| crystal | symmetry | method | result |
|---|---|---|---|
| VBeGe | Pnma, #62 | PBE | theoretical density 6.07 g cm⁻³; ΔE vs. competing phases 82 meV per atom; cohesive energy Ec 4.42 eV per atom; DOS(EF) 0.69 per eV per atom |
| Rb2Sn2O3 | R-3m | r2SCAN | theoretical density 4.65 g cm⁻³; ΔE vs. competing phases -62 meV per atom; cohesive energy Ec 3.93 eV per atom |
| tetragonal LiErO₂ | - | r2SCAN | theoretical density 6.99 g cm⁻³; ΔE vs. competing phases 16 meV per atom |
| PaCo₂Si₂ | P4/nmm, #129 | r2SCAN | theoretical density 9.40 g cm⁻³; cohesive energy Ec 5.75 eV per atom; DOS(EF) 0.391 per eV per atom |